r2SCAN+D3(BJ) run on Bi2SrS4 (R3m, #160), R3m order with 20% unlike pairs finished: total energy with respect to the R-3m configuration with 40% unlike-atom pairs = 198.9 meV per atom
rev-vdW-DF2 run on GeBi2Te4 (R-3m), R-3m order with 20% unlike pairs finished: total energy with respect to the R-3m configuration with 40% unlike-atom pairs = 16.02 meV per atom
SevenNet-0 (machine-learned potential) run on Pb4S2SeTe (R3m), R3m order with 20% unlike pairs finished: total energy with respect to the R-3m configuration with 40% unlike-atom pairs = 1.022 meV per atom
GFN1-xTB (tight binding) run on Bi2InTe4 (R3m, #160), R3m order with 30% unlike pairs (remark: doubtful: it includes the strain energy of another functional's geometry) finished: total energy with respect to the R-3m configuration with 40% unlike-atom pairs = 25.98 meV per atom
PET-OMat-S (machine-learned potential) run on Ca4As2HBr (R-3m, #166), R-3m order with 20% unlike pairs (remark: doubtful: the cell's symmetry or starting geometry may have kept it from a lower structure) finished: total energy with respect to the R-3m configuration with 40% unlike-atom pairs = 215.5 meV per atom
rev-vdW-DF2 run on SiSb2Te4 (R3m), R3m order with 30% unlike pairs finished: total energy with respect to the R-3m configuration with 40% unlike-atom pairs = 2.612 meV per atom